[RPBE//r²SCAN+rVV10] monoclinic HfO2(-111) with hydroxyl coverages of 2.3 OH/nm² (terminal) and 2.3 OH/nm² (bridging), reaction O-H* + O-Ti(OiPr)3* → (O)2Ti(OiPr)2* + iPrOH (later ligand exchange; following O-H* + Ti(OiPr)4 → O-Ti(OiPr)3* + iPrOH; the grafted Ti is bonded to two O of the surface), cell cross-section 1.31 nm² parallel to the surface (remark: r2SCAN+rVV10 missed its lab check on barriers; a higher saddle may lie on the way; a lower path may exist): activation barrier = 1.81 eV, reverse barrier (from the adsorbed products) = 0.04 eV, overall barrier (largest rise from any state to a later one, desorption included) = 1.81 eV
[r²SCAN+rVV10 with PBEsol's Born charges and ε∞] perovskite CaTiO3 with 1 K on the Ca site and 1 Ta on the Ti site in 8 formula units, one quasi-random atomic arrangement, lattice vectors frozen at their stress-free values, symmetry P1, pseudo-cubic axes a, b, c from shortest to longest, one domain at 0 K (remark: this method missed its lab check; the perovskite cell's tilts and polarity may come from its cation order; the cell is polar, so this may be a frozen ferroelectric's response; r2SCAN+rVV10 overestimates undoped CaTiO3's permittivity): permittivity between fields of ±1 MV/cm (along a) = 165, polarization induced by 1 MV/cm (along a, in the stiffer sense) = 11.26 μC/cm², energy density stored at 1 MV/cm (along a, in the stiffer sense) = 4.74 J/cm³, polarization induced by 1 MV/cm (along a, in the softer sense) = 17.82 μC/cm², energy density stored at 1 MV/cm (along a, in the softer sense) = 6.62 J/cm³
[PBEsol (partly with r²SCAN force constants) + T-matrix and Boltzmann transport] wurtzite GaN [No. 186], B_N, q = -1, spin 1/2, defects at 1×10²⁶ m⁻³, phonon-electron scattering omitted, mean over crystal directions (remark: the same calculation in r2SCAN missed its lab check on dopants that give free carriers; the defect's scattering is probably a little low; leaves out scattering by the defect's spin or reorientation; the change in the bonds probably reaches beyond the atoms calculated; from a small supercell, whose images affect the defect strongly): reduction of the lattice thermal conductivity at 300 K = 57 %, added thermal resistivity at 300 K = 5.8 m K/kW
[TASK] H interstitial near the Ge(001) interface with HfO2, 0.4 Å into the Ge from interface 2, the lower (001) face of Ge against HfO2, bonded to 1 O at charge +1, bonded to 1 O at charge -1 (remark: one site in one model; shallow levels aren't counted; includes a wider rearrangement of the stack; the H stays a proton, with its electrons on the stack's own atoms; its depth differs with its charge): stable charge with the Fermi level at the VBM of Ge = 1 e, stable charge with the Fermi level at the CBM of Ge = -1 e
[rev-vdW-DF2] SiH3 adsorbed on Si-terminated tetragonal MoSi2(112) precovered with 6.5 CH3 per nm², 1.24 nm² cell (remark: the surface itself rearranges; the layer has a lower arrangement that the search missed; may include a further rebuilding of the surface): net Bader charge on the adsorbate = -0.33 e, work function change on adsorption = 0.12 eV, highest harmonic wavenumber of the adsorbate = 2032 cm-1
[PBE0-D3(BJ)/SMD//B3LYP-D4] the aqueous cleavage of the Zn-O bond of Zn(OH)(H2O)2-OIn(OH)2(H2O) (a cluster model of an oxide of In, Ga, Zn or Sn, such as IGZO or ITO) by water, 3 further explicit waters, in pure water, hydrolysis (remark: this method missed its lab check; the change with temperature is unreliable; the metal has fewer neighbors than in many solids, so may react far more easily than its film; the metal may hold too few waters; ωB97M-V's barriers on metals are below measured ones; forms with a further bridge, which can be much lower, were left out): log10 of the Eyring rate per bond in s⁻¹ (80 °C, in pure water) = 6.5, log10 of the Eyring rate per bond in s⁻¹ (160 °C, in pure water) = 6.6
[PBE0-D3(BJ)//ωB97X-D3(BJ)] gas-phase dissociative electron attachment e⁻ + W(CO)4(NMe3) → W(CO)3(NMe3)⁻ + CO (remark: not checked against measurements): thermochemical threshold energy at 0 K = 1.01 eV
[optB86b-vdW on r²SCAN geometries] tantalum silicide (TaSi2) [No. 180], Bi_Ta (remark: not checked against measurements): solution energy (against bulk Bi and bulk Ta) = 6.34 eV